First-principles data

RPBE//rev-vdW-DF2 run on Ru(C2H5) on the (0001) surface of ruthenium (remark: the same calculation in rev-vdW-DF2 missed its lab check) finished: formation energy (against Ru(s), CH4(g) and H2(g)) = 2.46 eV